First-principles data

## Bi<sub>2</sub>In<sub>6</sub>Ni [P-62m], (10-10) surface, film thickness 13.8 Å
HISS results
electron work function: 4.30 eV

## Rh<sub>4</sub>Ru<sub>4</sub>Mn<sub>4</sub>SiGe<sub>3</sub> [P-43m]
PBEsol results
DOS within ~0.4 eV of E<sub>F</sub>: 0.536 states/eV per atom
near-E<sub>F</sub> spin polarization: 86.37 %
maximum site-projected spin moment: 3.432 μ_B
E<sub>mix</sub> (ref. MnRuRhGe and MnRuRhSi, both F-43m): -0.022 meV/atom

## WRb<sub>3</sub>O<sub>3</sub>F<sub>3</sub> [R3], N atom occupying an O lattice site, substituted fraction x = 1/9
HSE06 results
remark: doubtful: differences from other cells or methods may come from unequal k-meshes, smearings or other settings
maximum site-projected spin moment: 0.620 μ_B

## Rh3Pd [P4/mmm], Ir substituting for Rh (next to 12 Rh), 1 in 24
r²SCAN results
energy of substitution: -0.17 eV

## Zn<sub>5</sub>Au<sub>2</sub>Co [I4/mmm], (100) surface, film thickness 7.9 Å
r²SCAN results
electron work function: 4.39 eV

## W2Mo3Se10, sheet
LDA results
ionisation energy: 5.75 eV

## HfInAgS<sub>4</sub> [Imma], Pb atom occupying an In lattice site, substituted fraction x = 1/4
r²SCAN results
lattice parameter a: 7.496 Å
b-axis lattice constant: 7.687 Å
c lattice constant: 11.10 Å
average bond length at the dopant site (6 nearest neighbors): 2.805 Å
relative change in volume per atom: 1.567 %

## Cs3NaTe4 [Immm], (010) surface, 12.9 Å film
PBEsol results
ionisation energy: 3.07 eV

## FeV<sub>2</sub> [P-3m1], (11-20) surface, film thickness 8.1 Å
BEEF-vdW results
remark: doubtful: it includes the strain energy of another functional's geometry
E<sub>surf</sub>: 2.85 J/m^2

## In<sub>8</sub>Au<sub>7</sub>AgHf<sub>8</sub> [P-4m2], widely separated impurity pair
PET-OMAD-S (machine-learned potential) results
pair interaction energy E<sub>int</sub> (negative values indicate attraction): -0.005 eV

## TiSn2TaS8, neutral S vacancy (next to 2 Sn and 1 Ti) in a sheet, 36-atom cell
HSE06 results
electron work function: 5.72 eV

## H2MgHgO2F2 [Pm]
PBEsol results
directionally averaged hole effective mass (harmonic mean): 2.112 m_e
Hill-averaged shear modulus G<sub>H</sub>: 17.54 GPa
Young's modulus (Voigt–Reuss–Hill average): 48.96 GPa
highest zone-center phonon frequency of the computed cell: 3318 1/cm
Poisson's ratio (Voigt–Reuss–Hill average): 0.395
polycrystalline P-wave velocity: 4.146 km/s

## Au<sub>4</sub>SrBa<sub>3</sub> [Im-3m], neutral Sr monovacancy, 32-atom host supercell, chemical potentials taken from the elemental phases
PBEsol results
energy of formation: 1.57 eV

## MoN [Pm-3m]
HSE06 results
DOS within ~0.4 eV of E<sub>F</sub>: 0.256 states/eV per atom

## Zn<sub>2</sub>SrK<sub>2</sub>S<sub>4</sub> [C2/m], neutral K monovacancy, 27-atom host supercell, chemical potentials taken from the elemental phases
PBEsol results
energy of formation: 3.16 eV

## SrInClBr2 [P21/m], (010) surface, 14.1 Å film
PBEsol results
calculated E<sub>gap</sub>: 2.98 eV

## Zn<sub>5</sub>PtLa<sub>6</sub> [Cmmm], (100) surface, film thickness 7.8 Å
HSE06 results
DOS within ~0.2 eV of E<sub>F</sub>: 0.702 states/eV per atom

## Pt<sub>2</sub>Co<sub>3</sub>Rh [P-3m1], (10-10) surface, film thickness 4.6 Å
r²SCAN results
E<sub>surf</sub>: 2.04 J/m^2

## Sn<sub>2</sub>AgAu<sub>3</sub> [Cmcm], (010) surface, film thickness 7.6 Å
HSE12s results
DOS within ~0.2 eV of E<sub>F</sub>: 0.337 states/eV per atom

## Al<sub>3</sub>Ag<sub>4</sub> [P1]
PBEsol results
DOS within ~0.4 eV of E<sub>F</sub>: 0.302 states/eV per atom

## rock-salt dysprosium monosulfide, (110) surface, film thickness 3.9 Å
PBEsol results
remark: not the ground state
net magnetic moment μ: 2.19 μB per atom

## TiSn<sub>2</sub>O<sub>4</sub> [P4<sub>2</sub>/mbc]
MACE-MPA-0 (machine-learned potential) results
formation enthalpy: -2.19 eV per atom

## Al<sub>3</sub>Zn<sub>4</sub> [P6<sub>3</sub>/m], neutral antisite Zn on the Al sublattice, 28 atoms per supercell
HSE06 results
DOS within ~0.4 eV of E<sub>F</sub>: 0.308 states/eV per atom

## MoNbTa<sub>2</sub>Se<sub>8</sub> [P-6m2]
r²SCAN results
remark: doubtful: it includes the strain energy of another functional's geometry
formation enthalpy: -0.88 eV per atom